| compound | space group | case | method | remark | result |
|---|---|---|---|---|---|
| low quartz (silicon(IV) oxide) | - | carbon-on-oxygen substitution next to the hydrogen interstitial, in its lowest form at each charge | DFT-r2SCAN | not checked against measurements | lowest principal value of the elastic dipole (positive if it expands the crystal) (charge +1, Fermi level at the valence band top) -1.4 eV; middle principal value of the elastic dipole (positive if it expands the crystal) (charge +1, Fermi level at the valence band top) 1.0 eV; highest principal value of the elastic dipole (positive if it expands the crystal) (charge +1, Fermi level at the valence band top) 3.5 eV |
| monoclinic InGaZnO4 (indium gallium zinc oxide) | P2/m | gallium interstitial, Ga and Zn ordered in rows, charge +2, spin 1/2, about Cs symmetry, nucleus: Ga with 5 O at 1.86 to 2.03 Å, 4.85 Å from the atom with the most spin | DD-PBE0 on HSE06 geometries | this charge is never the stable one | quadrupole coupling eQVzz/h of ⁶⁹Ga -20.1 MHz; net spin on the atom (in its Voronoi cell) 0.004 electrons |
| Ti solute at the (11-24)[1-100] symmetrical tilt grain boundary in hcp Ru | - | one solute atom per 0.65 nm² | DFT-r2SCAN | this method missed its lab check | segregation energy from a substitutional site in bulk Ru (negative if bound) (most stable site) -0.37 eV |